tetragonal Ti-Zn-Cd compound TiZnCd2 in No. 123 / PBEsol (remark: doubtful: differences from other cells or methods may come from unequal k-meshes, smearings or other settings) / elastic constant C44: 60.27 GPa
tetragonal Cs2PbCl5Br in No. 107 / PET-MAD-S 1.6 (machine-learned potential) / elastic constant C44: 8.50 GPa / Poisson's ratio (Hill average): 0.241 / longitudinal speed of sound in a polycrystal: 2.320 km/s / transverse speed of sound in a polycrystal: 1.355 km/s / elastic Debye temperature: 138.9 K
cubic Ti-Cu-Al compound TiCu2Al in No. 225 / PBEsol / elastic constant C44: 109.4 GPa / Poisson's ratio (Hill average): 0.311 / longitudinal speed of sound in a polycrystal: 6.077 km/s / transverse speed of sound in a polycrystal: 3.184 km/s / elastic Debye temperature: 448.2 K
ZrTa5Si4 in P4/m / PET-OMat-S (machine-learned potential) / elastic constant C44: 124.9 GPa / Poisson's ratio (Hill average): 0.260 / longitudinal speed of sound in a polycrystal: 5.477 km/s / transverse speed of sound in a polycrystal: 3.121 km/s / elastic Debye temperature: 407.5 K
Mo2TiSiC4 in P3m1 / PET-MAD-S 1.6 (machine-learned potential) / elastic constant C44: 52.50 GPa / Poisson's ratio (Hill average): 0.351 / longitudinal speed of sound in a polycrystal: 7.221 km/s / transverse speed of sound in a polycrystal: 3.459 km/s / elastic Debye temperature: 502.8 K
cubic perovskite AgTaO3 / r2SCAN / elastic constant C44: 68.34 GPa / Poisson's ratio (Hill average): 0.306 / longitudinal speed of sound in a polycrystal: 6.354 km/s / transverse speed of sound in a polycrystal: 3.360 km/s / elastic Debye temperature: 482.4 K
rhombohedral ordered Hg0.4Zn0.6Se0.6Te0.4 in No. 160 / Stillinger-Weber (force field) / elastic constant C44: 18.18 GPa / Poisson's ratio (Hill average): 0.340 / longitudinal speed of sound in a polycrystal: 3.589 km/s / transverse speed of sound in a polycrystal: 1.769 km/s / elastic Debye temperature: 197.5 K
hexagonal Xe in No. 194 / PET-MAD-S 1.6+D3(BJ) (machine-learned potential) / elastic constant C44: 2.18 GPa / Poisson's ratio (Hill average): 0.241